1. S-doped Cu Σ3(112) GB (substitution at the open site): r²SCAN excess volume Vex 1.16 Å, specific resistance 0.919 fΩ m²
2. chemisorbed O on 1 ML Rh/Au(111) strained by +1%: the mean of r²SCAN and BEEF-vdW adsorption energy E_ads of O at 1/4 monolayer -3.02 eV, ΔE_ads(O, 1/4 → 1/2 ML) -2.33 eV, differential adsorption energy of oxygen on going from 1/2 to 1 monolayer -2.06 eV, Δφ(θ = 1/4 ML) 0.04 eV, ν(O–surface) at 1/4 ML coverage 290 cm^-1, E(swapped) − E(unswapped) for the top two layers under oxygen 0.79 eV atom⁻¹
3. sample 1 of the a-Ti₀.₆₂(Si,Ge)0.38/Si₀.₅Ge₀.₅ contact stack with As in place of Ge in the film (site 4, coordination shell of 4 Ti, 1 Ge and 2 Si): HSE06 with spin–orbit coupling segregation energy relative to the bulk -1.20 eV, electron injection barrier shift -0.006 eV
4. oxygen on the (111) face of rhodium after a 530-langmuir dose of O₂ at 300 K: r²SCAN (VASP) E_ads of the last O atoms -1.55 eV, average adsorption energy per O atom -1.85 eV